DFT results

crystal, system, functional, remark, result
"loss of one H atom from adsorbed BHBr2 to the W(110) surface, leaving BBr2* and H*", -, r²SCAN+rVV10//rev-vdW-DF2, not checked against measurements, reaction energy for separately adsorbed reactants and products 0.03 eV
OH-terminated amorphous Al2O3 (7.2 OH nm⁻²), "reaction Ru(cymene)(chd) → Ru(cymene)* + chd (Ru(cymene)(chd) = (1,3-cyclohexadiene)(p-cymene)ruthenium), 1.11 nm² surface unit cell", r²SCAN+rVV10, not checked against measurements; one patch of a glass that a learned potential made; the adsorbed product is no minimum; the slab has a lower form, "reaction energy to the adsorbed products, relative to the separated reactants 1.61 eV"
clean (110) surface of molybdenum, "reaction Hf(NMe2)4 → C8H23HfN4* + H* (by C-H scission; Hf(NMe2)4 = tetrakis(dimethylamido)hafnium) at a full inhibitor layer of acetic acid (bound by AcOH → C2H3O* + O* + ½ H2; 3.9 per nm²), less one molecule per cell,, 1.54 nm² surface unit cell", optB88-vdW//r²SCAN+rVV10, not checked against measurements, "reaction energy to the adsorbed products, relative to the separated reactants -2.41 eV"
amorphous HfO2 with 6.7 OH per nm², "reaction O-H* + Hf(NEtMe)4 → O-Hf(NEtMe)3* + HNEtMe (Hf(NEtMe)4 = tetrakis(ethylmethylamido)hafnium) at a full inhibitor layer of acetic acid (bound by AcOH + OH* → C2H3O2* + H2O; 6.7 per nm²), less one molecule per cell,, 1.19 nm² cell", ωB97M-V//r²SCAN+rVV10, "not checked against measurements; a surface atom is drawn up, over an unknown barrier; one patch of a glass that a learned potential made; the separated products may be too high", ΔEr for non-interacting reactants going to non-interacting products -1.10 eV
"loss of one H atom from adsorbed CH2C(O)NC to the Ru(10-15) surface, leaving CHC(O)NC* and H*", -, optB88-vdW//rev-vdW-DF2, not checked against measurements, reaction energy for separately adsorbed reactants and products 0.34 eV
bare C54-TiSi2(001), "reaction Ru(tmm)(CO)3 → Ru(CO)3* + tmm* (Ru(tmm)(CO)3 = tricarbonyl(trimethylenemethane)ruthenium), 1.57 nm² cell", optB88-vdW//r²SCAN+rVV10, not checked against measurements; the slab has a lower form, "reaction energy to the adsorbed products, relative to the separated reactants -3.89 eV"
chain-C6(ad) → 2 CCC(ad) on the Si termination of NiSi2(111), chain-C6: a chain of bare carbon atoms, rev-vdW-DF2, not checked against measurements; the surface itself rearranges, reaction energy for separately adsorbed reactants and products 1.50 eV
dissociation of adsorbed PtO into adsorbed Pt and O on Pt(111), -, optB88-vdW//rev-vdW-DF2, this method puts whole depositions too far uphill, reaction energy for separately adsorbed reactants and products 0.07 eV